hexagonal manganese telluride in P6_3/mmc, #194 by GGA-PBE (remark: not the ground state) => lattice parameter a 4.214 Å, length of lattice vector c 5.845 Å, crystal density 6.744 g cm⁻³, nearest-neighbor distance averaged over all atoms 2.838 Å, closest atom–atom distance 2.838 Å; vs experiment: a = 4.158 Å (NiAs type), density = 6.08 g/cm³ (α, NiAs type, 293 K, X-ray unit cell volume)
AgP2 in P21/c, (001) surface, 10.9 Å film by PBE+D3 (remark: doubtful: it includes the strain energy of another functional's geometry) => surface energy γ 1.22 J m-2
Mn2AsPS6, ultrathin sheet by HSE06 (remark: doubtful) => calculated energy gap 0.57 eV
trigonal Li2SnN2 (11-20) in P-3m1, #164, t_film = 8.1 Å by r²SCAN => electron affinity 3.49 eV
delta′-niobium nitride, neutral V_N defect, simulation box of 36 atoms by r²SCAN+D3(BJ)-ATM => density of states within about 0.4 eV of the Fermi energy 0.244 states/eV per atom
monoclinic PtNiGe2 in P2_1/m, #11 by GGA-PBE => density of states within about 0.2 eV of the Fermi energy 0.350 states/eV per atom
rhombohedral MgPbCSe in R3m, #160, neutral C_Se defect, 28-atom host supercell, chemical potentials taken from the elemental phases by PBE+D3(BJ) (remark: doubtful: it includes the strain energy of another functional's geometry) => energy of formation 3.31 eV
triclinic ordered Si1.5Sn0.25Ge0.25C in P1, #1 by LDA => ΔE_f 0.26 eV per atom
L1₀-ordered AgAu by PW91 => density of states within about 0.4 eV of the Fermi energy 0.273 states/eV per atom, G_VRH 27.28 GPa, aggregate Young's modulus Y (VRH) 75.59 GPa, ΔE_mix vs. Fm-3m Ag and Fm-3m Au -58.13 meV/atom
GaAl2P3, (010) film, about 12 Å thick ({110} on the underlying cubic axes), with N for the outermost P by HSE06@PBE => calculated energy gap 1.50 eV
PdNiGeSi in Pmn21, (100) surface, 5.2 Å film by SevenNet-l3i5 (machine-learned potential) => surface energy γ 1.17 J m-2
tetragonal TiNbN2 (001) in I4_1/amd, #141, t_film = 4.3 Å by GGA-PBEsol => nearest-neighbor distance averaged over all atoms 2.116 Å, film thickness t from the outermost nuclear positions 2.365 Å, closest atom–atom distance 2.094 Å